Crystal & Symmetry & System & Method & Remark & Result \\
\hline
ZnO (zinc oxide) & - & O interstitial, charge 0, C1 but nearly Cs symmetry, local vibrational mode: the highest of 4, mainly a stretch of O-O & DFT-r2SCAN & - & normalised kinetic energy distribution (KED) weight in the mode for a neighbouring O atom 1.47 Å away from the defect's O 0.51; proportion of the vibrational mode's kinetic energy localised on the oxygen of the defect 0.49; angle between the c axis and the displacement of the defect O atom 49 deg \\
gas-phase dissociation SiMe2(OSiH3) → SiMe(OSiH3) + CH3 & - & - & B2GP-PLYP-D3(BJ)//ωB97X-D3(BJ) & not checked against measurements & bond dissociation energy at 0 K 2.30 eV \\
MgO (magnesium oxide) & - & Na in an interstitial position, at the lowest point of the migration energy curve & DFT-r2SCAN & a rival form or path lies close; not checked against measurements & diagonal component of the isotropic elastic dipole tensor, P$_{11}$ = P$_{22}$ = P$_{33}$ (charge state +1, E$_F$ at VBM, positive for lattice expansion) 21.1 eV \\
extra Ca atom in OSG (SiCOH) with a CH3:Si ratio of 1:3 & - & in charge state +2, E$_F$ = (E$_{VBM}$ + E$_{CBM}$)/2, averaged over the most favourable site per cell & HSE06 on r2SCAN geometries & not checked against measurements; the glass is a bond-switching model & solution energy relative to a free Ca atom -3.46 eV \\
Cu & Fm-3m & free-standing 1.07 nm thick (100) film, 6 atomic layers, with 7.8 H atoms/nm² adsorbed in an ordered layer on the top face & PBEsol on rescaled r2SCAN geometries & - & electronic density of states D(E$_F$) per atom of the conducting material 0.299 states/(eV atom) \\
YAG (Y$_3$Al$_5$O$_{12}$) & #230 & Ti substituting for Al, Wyckoff 16a site, 6-fold coordinated by O, mean neighbour distance 1.92 Å & DFT-HSE06 & less sure for a partly filled d or f shell; the carriers may be the host's own; a charge may not be stable; the host's gap may be too narrow; this method missed its lab check & trap level E$_t$ − E$_v$ (0/−) 6.13 eV; trap depth E$_c$ − E$_t$ (0/−) 0.16 eV \\
wurtzite AlN with B on 4.17% of the cation sites and Gd on 4.17% of the cation sites & - & stress-free, one quasi-random Al44B2Gd2N48 cell & r2SCAN+rVV10 & - & average Born dynamical charge of N transverse to the c axis -2.57 e; mean Born dynamical charge of N along [0001] or [001] (c axis) -2.71 e \\
regular O atom near the a-HfO$_2$/a-InGaZnO$_4$ interface & - & 3.3 Å into the amorphous HfO2 from interface 2, total charge +1, reaction: O-H → H on another O, sought towards the channel's middle & DFT-r2SCAN & one path at one site in one model; the reactants have a lower arrangement; not checked against measurements & energy barrier from the initial state to the transition state 0.09 eV \\
H–Si(100)(2×1) with one Si–H bond per dimer atom & - & band of the N-C stretch of CH3 bonded to N (mixed with the C-C stretch of CH3 bonded to C; 2 modes per cell) at the reacting site after the step Si-H* + Hf(NEtMe)4 → Si-Hf(NEtMe)3* + HNEtMe, supercell cross-section 1.2 nm² & DFT-PBEsol & not checked against measurements; the product may have lower forms & surface-normal component of the infrared intensity per cell 8.5 km/mol \\
Mo(NtBu)2(NMe2)2 adsorbed on α-cristobalite SiO2(101) with 2.4 OSiMe3 and 2.4 OH per nm² & - & adsorbed without dissociation, 0.61/nm² & r2SCAN+rVV10 & one of several forms of this termination & shortest intermolecular-type (nonbonded) H···H distance, adsorbed species to surface 2.18 Å \\
Mo-doped ZnO (P63mc, 6.25% of Zn sites substituted, 2.6×10²¹ cm⁻³) & - & neutral dopants arranged periodically, fixed undoped r2SCAN cell, without spin-orbit interaction & LAK on r2SCAN geometries & not checked against measurements & computed mean energy of the majority-spin Mo d level in the gap (above the valence band edge) 1.20 eV; computed bottom of the majority-spin Mo d level in the gap (above the valence band edge) 1.12 eV; computed top of the majority-spin Mo d level in the gap (above the valence band edge) 1.31 eV; filling of the majority-spin Mo d level in the gap 100 %; share on Mo of the majority-spin Mo d level in the gap 73 % \\
wurtzite Al0.75Sc0.25N with Mg on 8.33% of the cation sites and Ti on 8.33% of the cation sites & - & stress-free, one quasi-random Al28Sc12Ti4Mg4N48 cell & DFT-r2SCAN & - & ε$_⊥$^S (static, E ⊥ c) 9.80; ε$_∥$(0) for E ∥ c at fixed strain 13.83 \\